DFT results

a free-standing (01-11) film of 6 cation layers cut from hexagonal (P-3m1) La2O3, indexed on a 3.9 × 3.9 × 6.1 Å cell, 2×1 cell, with 3 HF taken up on each face per 55 Å² cell by one-shot HSE06 on r²SCAN+rVV10 orbitals and geometries (remark: not checked against measurements) => surface energy (mean of both faces, relative to the crystal and free HF at 0 K) -1.04 J/m2, energy relative to the bulk hexagonal (P-3m1) phase and free HF at 0 K -296.5 meV per cation, energy change from the bare film (per HF taken up, negative if favorable) -1.953 eV
(101) surface of α-cristobalite SiO2 with a single-silanol density of 4.9 nm⁻², C atom (in C2H6O2Si; bonded to 3 H and O; one of 2 alike) of the adsorbed product of the step O-Si(nPr)(OMe)2* + H → O-Si(OMe)2* + C3H8 (earlier: Si(nPr)(OMe)3 binds at O-H and loses OMe as MeOH), coverage 0.61 per nm² by PBEsol ΔSCF on r²SCAN+rVV10 geometries (remark: not checked against measurements; the product may have lower forms) => core-level C 1s binding-energy shift (relative to C bonded to 3 H and O in gaseous Si(nPr)(OMe)3, a mean over 3 such atoms) 0.20 eV
Ti on Si's site near the interface of pseudomorphic Si0.75Ge0.25 on Si(001), 2.0 Å into the Si from interface 1, at a site bonded to 4 Si, Fermi level at the VBM of Si0.75Ge0.25, against hcp Ti and Si by HSE06 (remark: one site in one model; a hybrid's energy for a metal is a doubtful reference; not checked against measurements) => formation energy (charge 0) 2.11 eV, formation energy (charge -1) 2.76 eV
CO2 adsorbed on hydroxylated wurtzite ZnO(0001), with 5.6 bridging OH per nm², coverage 0.92 per nm², intact by HSE06-D3//r²SCAN+rVV10 (remark: not checked against measurements; the slab has an unscreened polarization field; a bond of the surface opens) => adsorption energy (negative if bound) -1.74 eV
β-Si3N4 in P63/m, B on Si's site next to Ti on Si's site, charge 0, spin 1/2, about Cs symmetry, nucleus: B with 4 N at 1.57 to 1.63 Å, part of the defect, 1.63 Å from the atom with the most spin by HSE06 => quadrupole coupling eQVzz/h of ¹¹B -0.59 MHz, field-gradient asymmetry η 0.87, net spin on the atom (in its Voronoi cell) -0.011 electrons, net s spin on the atom (in its PAW sphere) -0.004 electrons, net p spin on the atom (in its PAW sphere) -0.012 electrons
Hf in No. 194, vanadium diffusion by exchange with a vacancy, on Hf's site, paired with a vacancy of Hf by optB86b-vdW on r²SCAN geometries (remark: the same calculation in r2SCAN missed its lab check on differences between solutes) => activation energy of diffusion with equilibrium vacancies 3.02 eV, activation energy of diffusion at a fixed vacancy concentration 0.70 eV
wurtzite Al0.67Sc0.33N(0001) capacitor with short-circuited Mo(110) electrodes, 8 cation planes thick, ordered alloy with zigzag chains of the rarer cation, bcc Mo strained to fit the film, single domain, with Si in place of all the outermost cations at its top interface, polarized toward the top interface by r²SCAN+rVV10 (remark: not checked against measurements) => out-of-plane zero-field polarization of the structure in the film's middle (counted from the layered hexagonal structure) 111.4 μC/cm², electric displacement field in the film's middle 114.3 μC/cm², out-of-plane strain in the film's middle (relative to the bulk at the same in-plane lattice) 0.7 %, mean out-of-plane polar cation-anion offset in the bulk 0.50 Å
P21/c monoclinic ZrO2 in which S occupies 1.56% of the anion sites, stress-free, Zr32O63S cell by r²SCAN+rVV10 => mean Born effective charge of Zr 5.31 e, mean Born effective charge of O -2.67 e, mean Born effective charge of S -2.00 e